Simulation summary

wurtzite AlN (P63mc), Hf on Al's site next to Si on Al's site, charge 0, C1 symmetry, local vibrational mode: the only one, mostly of atoms other than the defect's Si, in a phonon gap; RPBE at r²SCAN's lattice (remark: its lab check passed, but had no case like this); harmonic wavenumber ν̃: 592 cm-1
hydroxyl-covered (0001) face of hexagonal La2O3 with an areal density of 10.0 OH nm⁻², reaction O-H* + O-La(OH)2* → (O)2La(OH)* + H2O (condensation; following O-H* + LaCp3 → O-La(C5H5)2* + CpH and then O-La(C5H5)2* + H2O → O-La(C5H5)(OH)* + CpH and then O-La(C5H5)(OH)* + H2O → O-La(OH)2* + CpH; the grafted La is bonded to one O and two OH of the surface), 1.20 nm² simulation cell; r²SCAN+rVV10 (remark: not checked against measurements); energy barrier: 0.59 eV; Ea,rev (from adsorbed products): 0.02 eV; overall energy barrier including desorption (largest rise from any state to a later one): 1.60 eV